Computed values

At the one-shot HSE06 on r2SCAN+rVV10 orbitals and geometries level, a free-standing TiO₂(110) thin film (rutile, P42/mnm, 6 cation layers) (bare 2×1 supercell of 38 Å² with 1 Si substituting for Ti, dopants in cation layer 2 from the surface) (remark: not checked against measurements; one-shot gaps come out too wide in this compound; the k-mesh can miss a band edge) shows an electron affinity (EA) at the face closest to the dopants of 4.49 eV, a χ (surface far from the dopants) of 4.39 eV and a calculated bandgap (counting any surface states) of 3.82 eV.
At the hybrid DFT (HSE06) level, interstitial Ir in monoclinic HfO2 (P21/c) (charge 0, spin 1/2, about C1 symmetry, nucleus: Hf with 7 O at 2.09 to 2.27 Å and 1 Ir at 2.55 Å, 2.55 Å from the atom with the most spin) (remark: hardly checked against measurements for such a metal; this charge is never the stable one; the isotropic part lacks core polarization) shows an isotropic hyperfine coupling constant of ¹⁷⁷Hf of 26.1 MHz and an axial part (A∥ − A_iso)/2 of the ¹⁷⁷Hf hyperfine tensor of 4.97 MHz.
According to DFT (r2SCAN), an O atom (bonded to 1 In and 2 Ga; 3.21 Å from the defect) at interstitial H (charge -1; as a hydroxyl; nearest metals Ga at 2.4 Å, In at 2.5 Å, In at 2.6 Å, Ga at 2.6 Å and Ga at 2.8 Å) in amorphous In-Ga-O with In:Ga = 1:1 (remark: not checked against measurements; a learned potential made the glass; it may ionize in a larger cell; metals trap two of the electrons, and in HSE06 such forms are almost never as stable as charge +1; includes a lasting rearrangement of the glass; without the cell's charged background, about 0.2 eV higher per unit of positive charge; with the core hole its sign may differ) has an initial-state O 1s core-level shift (CLS) from the mean O binding energy in the defect-free film of -0.02 eV and an O 1s binding energy shift in the initial-state approximation, relative to the same atom without the defect of -0.03 eV.
According to r2SCAN+rVV10, wurtzite Al₀.₇₅Sc₀.₂₅N alloyed with Mg and Si at 4.17% and 4.17% of the cation sites, respectively (zero stress, single Al₃₂Sc₁₂Si₂Mg₂N₄₈ SQS, homogeneous polarization switching via the nonpolar h-BN-like phase) has a mean anion displacement relative to the cations of 1.082 Å and an effective charge of an anion over its travel of -3.02 e.
At the hybrid DFT (HSE06) level, a vacant lanthanum site in rhombohedral lanthanum aluminium oxide (total spin moment of 5 μB in the +2 charge state and 4 μB in the +1 charge state) (remark: a real capture probably passes through an excited state; from an extrapolated curve; such barriers missed their lab check, and real ones can be far lower) shows a classical h⁺ capture barrier (CCD curve crossing, q_initial = +1) of 0.16 eV and a Marcus hole-capture barrier, q = +1 of 0.15 eV.
At the harmonic transition-state theory on optB88-vdW//rev-vdW-DF2 level, SiH₂I₂(ads) → SiHI₂(ads) + H(ads) on iPr-dad-precovered (0.6 nm⁻²) Co/Si-terminated CoSi(100) (1.56 nm² cell, iPr-dad: 1,4-diisopropyl-1,4-diazabutadiene) (remark: the same calculation in rev-vdW-DF2 missed its lab check on clean surfaces' barriers; an adsorbed state may be short-lived; it may split as it lands) shows a log10 of the forward rate constant in s⁻¹ at 200 °C of 10.8, a log10 of the forward rate constant in s⁻¹ at 300 °C of 11.2 and a log10 of the forward rate constant in s⁻¹ at 400 °C of 11.5.
At the harmonic transition-state theory on r2SCAN+rVV10//rev-vdW-DF2 level, the reaction SiH3N(CH3)2* → N(CH3)2* + SiH3* on Si-terminated IrSi(011) (axes b < a < c) precovered with 5.1 F per nm² (supercell area of 1.57 nm²) (remark: the same calculation in rev-vdW-DF2 missed its lab check on clean surfaces' barriers; the surface itself rearranges; any barrier to entering the layer is left out; only an estimate, as no saddle converged; may be too fast, as any rise to the separated fragments isn't counted) shows a log10 of the reactive sticking probability at 300 °C, assuming no blocking by the layer of -2.4.
According to rev-vdW-DF2, the band of the C-C stretch of CH2 bonded to C and N (mixed with the Si-O stretch of OH bonded to Si; one mode per cell) at the reacting site after the step O-H* + SiMe3(NC4H8) → O-SiMe2(NC4H8)* + CH4 on amorphous SiO2 with 4.1 OH per nm² (1.5 nm² cell) (remark: not checked against measurements; one small patch, and a learned potential made the glass; the product may have lower forms) has an infrared band strength per cell for out-of-plane polarisation of 0.3 km/mol.
According to DFT (PBEsol), the band of the antisymmetric Mo-O stretch of O bonded to Mo (mixed with the bend of NH bonded to three Al; one mode per cell) at the reacting site after the step O-H* + MoO2Cl2 → O-MoO2Cl* + HCl on AlN(101̄0) passivated with one OH group on every outermost Al and one H atom on every outermost N (0.9 nm² surface cell) (remark: the product may have lower forms) has a wave number (harmonic) of 948 1/cm.
According to r2SCAN+rVV10//rev-vdW-DF2, chd* → cyclo[CH₂CHCHCHCHCH]* + H* on Mo(110) with 3.6 N(CH₃)₂ nm⁻² preadsorbed (1.12 nm² cell, chd: 1,3-cyclohexadiene) (remark: the same calculation in rev-vdW-DF2 missed its lab check on clean surfaces' barriers; the layer rearranges into a higher form than its reference, and a lower one may exist; any barrier to entering the layer is left out) has an E_TS relative to the gas-phase reactant of -1.25 eV.
According to rev-vdW-DF2, CH₃CH(CH₃)NH₂* dissociating to CH₃CH(CH₃)NH* + H* on Al/Cu-terminated η2-CuAl(001) (b < c < a) (remark: this method missed its lab check) has an activation energy from the adsorbed reactant of 1.03 eV and an E_TS relative to the gas-phase reactant of -0.40 eV.
At the G0W0@ωB97X-D3(BJ)//ωB97X-D3(BJ) level, gaseous GeH(OMe)2 (name: hydridodimethoxogermanium) (remark: not checked against measurements) shows a vertical ionization energy from occupied level 1 (counted from the HOMO, degenerate levels as one) of 8.4 eV, a vertical ionization energy from occupied level 2 (counted from the HOMO, degenerate levels as one) of 10.4 eV, a vertical ionization energy from occupied level 3 (counted from the HOMO, degenerate levels as one) of 10.7 eV, a vertical ionization energy from occupied level 4 (counted from the HOMO, degenerate levels as one) of 11.1 eV, a vertical ionization energy from occupied level 5 (counted from the HOMO, degenerate levels as one) of 11.5 eV and a vertical ionization energy from occupied level 6 (counted from the HOMO, degenerate levels as one) of 11.6 eV.
According to ωB97X-D3(BJ), PtH₃F₃ + SiH₄ → PtH₄F₂ + SiH₃F (gas-phase ligand exchange) has a reacting Si-H bond distance in reactant 2 of 1.48 Å, a Mayer bond order in reactant 2 of the Si–H bond involved in the reaction of 0.96 and a net atomic charge of Si in the second reactant from Hirshfeld analysis of 0.29 e.
According to hybrid DFT (HSE06), V_O defect in the interface region of a-La₂O₃ on a-HfO₂ (0.4 Å from interface 2 in a-HfO₂, coordinated by 3 Hf and 1 La) (remark: one site in one model; not converged with the cell's size; this method missed its lab check) has an effective electron correlation energy, U_eff, of the defect in charge state 0 of 0.64 eV and an effective electron correlation energy, U_eff, of the defect in charge state -1 of 0.12 eV.
According to r2SCAN+rVV10//rev-vdW-DF2, COOH adsorbed on (101̄5)-oriented ruthenium after prior adsorption of 1.8 C₅H₅ groups per nm² (supercell area of 1.69 nm²) (remark: the same calculation in rev-vdW-DF2 missed its lab check on clean surfaces; the clean surface's cell may differ in width) has an E_ads − E_ads(clean surface), positive if weaker of -0.16 eV.
According to DFT (r2SCAN), an O atom (bonded to 4 In; 2.72 Å from the defect) at interstitial H (charge -1; as H on metal; nearest metals In at 1.9 Å, In at 2.0 Å, In at 2.2 Å, In at 3.0 Å and Zn at 3.3 Å) in amorphous In-Zn-O with In:Zn = 2:1 (remark: such values missed their lab check; a learned potential made the glass; usually not the lowest form at this charge; includes a lasting rearrangement of the glass) has a ¹⁷O quadrupolar coupling constant C_Q of -1.51 MHz and an asymmetry parameter η of the electric field gradient tensor of 0.47.